Within r2SCAN, Ru [Fm-3m] (uniaxial strain ⊥ (100), zero transverse strain) (remark: run without spin, though a magnetic state lies lower at the highest stress; past the first instability in r2SCAN) is found to have a lowest phonon frequency (over a small supercell's wavevectors without the translations, negative if imaginary, at 9% tensile strain) of -2.06 THz, a lowest phonon frequency (over a small supercell's wavevectors without the translations, negative if imaginary, at 12% tensile strain) of -3.00 THz and a lowest phonon frequency (over a small supercell's wavevectors without the translations, negative if imaginary, at 21% tensile strain) of -4.17 THz.
TiO2 [I41/amd] (anatase structure, in shear on (001) along [010], other stresses relaxed) was studied in r2SCAN (remark: past the first instability in r2SCAN), where its lowest phonon frequency (over a small supercell's wavevectors without the translations, negative if imaginary, at 21% shear strain) equals 2.92 THz and its lowest phonon frequency (over a small supercell's wavevectors without the translations, negative if imaginary, at 24.5% shear strain) equals 1.95 THz.
Within r2SCAN, Ga2O3 [R-3c] (corundum prototype, [0001] tensile test, uniaxial stress state) is found to have a lowest phonon frequency (over a small supercell's wavevectors without the translations, negative if imaginary, at 10% tensile strain) of 3.18 THz.
HfSi2 [Cmcm] (C49 (axes c < a < b), (010)-plane shear along [001], relaxed shear with all other stresses zero) was studied in r2SCAN, where its lowest phonon frequency (over a small supercell's wavevectors without the translations, negative if imaginary, at 17.5% shear strain) equals -0.41 THz.
Within r2SCAN, Mo5Si3 [I4/mcm] (W5Si3 prototype, fully relaxed shear in the (010)[001] slip system) is found to have a lowest phonon frequency (of the zone-centre optical modes, negative if imaginary, at 21% shear strain) of 2.79 THz.
Al3Sc [Pm-3m] (L12 structure, in biaxial tension in (110), equal strains in the plane, free along its normal) was studied in r2SCAN, where its lowest phonon frequency (over a small supercell's wavevectors without the translations, negative if imaginary, at 8% biaxial strain) equals 3.13 THz and its lowest phonon frequency (over a small supercell's wavevectors without the translations, negative if imaginary, at 12% biaxial strain) equals 0.96 THz.
CoAl [Pm-3m] (fully relaxed (123)[11-1] shear deformation) was studied in r2SCAN (remark: run without spin, though a magnetic state lies lower at the highest stress), where its lowest phonon frequency (over a small supercell's wavevectors without the translations, negative if imaginary, at 21% shear strain) equals 2.50 THz.
Co [Fm-3m] (tensile axis ∥ [100], all other σ_ij = 0) was studied in PBEsol (remark: past the first instability in PBEsol), where its lowest phonon frequency (over a small supercell's wavevectors without the translations, negative if imaginary, at 15% tensile strain) equals -1.58 THz, its lowest phonon frequency (over a small supercell's wavevectors without the translations, negative if imaginary, at 17.5% tensile strain) equals -2.38 THz and its lowest phonon frequency (over a small supercell's wavevectors without the translations, negative if imaginary, at 27.5% tensile strain) equals -4.08 THz.
Within r2SCAN, ZrN [Fm-3m] (tensile axis ∥ [211], all other σ_ij = 0) is found to have a lowest phonon frequency (over a small supercell's wavevectors without the translations, negative if imaginary, at 15% tensile strain) of 1.66 THz.
Within r2SCAN, CdTe [F-43m] (fully relaxed (001)[100] shear deformation) is found to have a lowest phonon frequency (over a small supercell's wavevectors without the translations, negative if imaginary, at 25.8% shear strain) of 0.69 THz.
Within r2SCAN+rVV10, MoS2 [P63/mmc] (2H polytype, in tension along [10-10], other stresses relaxed) is found to have a lowest phonon frequency (over a small supercell's wavevectors without the translations, negative if imaginary, at 22.5% tensile strain) of 0.56 THz.
Within r2SCAN, BaSnO3 [Pm-3m] (cubic perovskite structure, in tension along [111], other stresses relaxed) (remark: past the first instability in r2SCAN) is found to have a lowest phonon frequency (over a small supercell's wavevectors without the translations, negative if imaginary, at 12.5% tensile strain) of -3.22 THz, a lowest phonon frequency (over a small supercell's wavevectors without the translations, negative if imaginary, at 20% tensile strain) of -5.75 THz and a lowest phonon frequency (over a small supercell's wavevectors without the translations, negative if imaginary, at 30% tensile strain) of -10.32 THz.